Simulation summary

monoclinic PtNiSi2 [P21/m] | SevenNet-0 (machine-learned potential) | ΔH_f -0.60 eV atom⁻¹
V3Mn [Fm-3m], (110) surface, 6.1 Å film | MVS | mean density of states in a window of roughly ±0.2 eV centred on E_F 1.239 states/eV per atom
orthorhombic Cd4STe3 [Pmm2], Ga_Cd (next to 4 Te), 1 in every 16 substituted | PET-OMat-S+D3(BJ) (machine-learned potential) | substitutional energy 0.34 eV
rhombohedral Zr2VAl3 [R-3m], Ge_Al, 1 in every 12 substituted | r²SCAN | unit-cell edge length a 5.306 Å | lattice parameter c 12.93 Å | average bond length at the dopant site (6 nearest neighbors) 2.656 Å | volume change per atom -0.508 %
orthorhombic Al5AsSe4 [Immm] | HSE | average volume per atom 19.4 A^3/atom
hexagonal MgRh6Si4 [P-6m2], neutral V_Si (9-fold site), pure-element reservoirs, 33-atom supercell | HSE (remark: doubtful: it includes the strain energy of another functional's geometry) | defect formation energy 5.62 eV
tetragonal MnCoCdSi (110) surface [P4mm], 7.8-Å-thick slab | r2SCAN+rVV10 (remark: doubtful: it includes the strain energy of another functional's geometry) | surface energy 1.61 J m-2
Ca4Al6O13 [I-43m] | rMS-RPBEl | calculated largest E_g near the Fermi energy 4.551 eV | calculated energy gap between occupied and unoccupied states 4.551 eV
orthorhombic SrZnGa (100) surface [Imm2], 4.6-Å-thick slab | HSE | WF 2.84 eV
trigonal LaCu2InO4 [P-3m1] | BLYP+D3 (remark: doubtful: it includes the strain energy of another functional's geometry) | ΔH_f -1.72 eV atom⁻¹
triclinic Ge10Si5C [P1], neutral V_Si (site 1 of 5), supercell size: 32 atoms | HSE (remark: doubtful: the average over energy may be far from the value at the Fermi level itself, and can even change the other way) | mean density of states in a window of roughly ±0.4 eV centred on E_F 0.065 states/eV per atom
monoclinic Sb6S4Te5 [Cm], atomically thin sheet, 1 monolayer | DFT-LDA (remark: doubtful) | valence band maximum below the vacuum level 5.34 eV